Simulation summary

At the r2SCAN+rVV10 level, triclinic ZnInAlTe2Se2 (space group P1) shows a mean vibrational wavenumber of the Zn sublattice of 137 cm^-1, a mean vibrational wavenumber of the In sublattice of 121 cm^-1, a mean vibrational wavenumber of the Al sublattice of 295 cm^-1, a mean vibrational wavenumber of the Te sublattice of 109 cm^-1 and a mean vibrational wavenumber of the Se sublattice of 144 cm^-1.
At the DFT (r2SCAN) level, rhombohedral La6TaO12 (space group R-3) shows a mean vibrational frequency of 260 cm^-1, a Debye temperature Θ_D based on the mean phonon frequency ⟨ω⟩ of 499 K, a widest phononic band gap of 157 cm^-1, a zero-point energy of 48.3 meV atom⁻¹ and a c_V(298 K) of 0.337 J/(g K).